Compound & Symmetry & Case & Theory & Calculated Eg [eV] & observed \\
\hline
K2Na2OSe & P4mm, no. 99 & ε_biax = +1.6% in the (100) plane, all other strains zero & DD-r2SCANH & 3.96 & - \\
Y2AlN3 & Immm, no. 71 & +1.6% (010) biaxial strain & r2SCAN+D3(BJ)-ATM & 0.98 & - \\
LaAlSe2 & P21/m & - & DD-r2SCANH & 1.37 & - \\
Mg2GeSe4 & I-42m & - & DFT-PBEsol & 1.98 & Mg2GeSe4 (orthorhombic, Pnma): band gap = 2.02 eV (single crystal) \\
rhombohedral potassium niobate & - & strained +4.5% in shear between [11-20] and [1-100] & WC & 2.09 & - \\
MoCuNi2 & I4/mmm & on the lattice of MoPtNi2 & HISS & 0.00 & - \\
W2N (ditungsten nitride) & P63/mmc, no. 194 & - & HSE12s+SOC & 0.00 & - \\
V3Rh & Pm-3n, no. 223 & - & mBEEF & 0.00 & band gap = 0 eV (A15, a metal, no gap) \\